According to DFT (r2SCAN), the zirconium iridium silicide Zr₃Ir₄Si₄ (Immm) has a shear modulus of 111 GPa and a modulus of elasticity of 285 GPa.
According to a search for surface states (r2SCAN), WSiO5 (C2/c) has a calculated extension of empty surface states into the gap from the conduction band edge of 0.00 eV, a calculated in-gap extent of occupied surface states above the bulk VBM of 0.43 eV and a calculated energy range of the band gap covered by surface states of 0.43 eV.
At the r2SCAN+rVV10, against HSE06's band edges level, the point defect Hᵢ in silver cadmium indium selenide AgCdInSe₃ (Cm) shows a formation energy of interstitial H⁺ with the Fermi level at the valence band maximum of 0.78 eV.
According to DFT (r2SCAN), the (001) face of lead thorium hafnium sulfide Pb₂ThHfS₆ (P2₁/c) has a γ_surf of 0.5 J m⁻².